compound  symmetry  method  fully spin-polarised energy range at the top of the valence band [eV]  E_CBM(opposite spin) − E_CBM [eV]
Cl₄F₂K₂Pa  C2/m  r2SCAN+rVV10  3.31  0.40
magnesium nickel manganese fluoride MgNiMnF₆  P3̄1c  r2SCAN+U  1.52  0.67
sodium thallium neptunium bromide Na₂TlNpBr₆  R3  r2SCAN+U  0.88  0.74
silver cobalt fluoride Ag₅CoF₈  I4̄  r2SCAN+U  0.05  0.67
francium chromium sulfide FrCr₃S₅  C2/m  r2SCAN  0.25  0.07
I₆O₁₈PaRb₂  R3̄  r2SCAN  3.42  0.01
FMn₂O₃  Imma  r2SCAN+U  0.37  1.86
B₆Ba₇NbO₁₈  R3̄  r2SCAN  2.62  0.39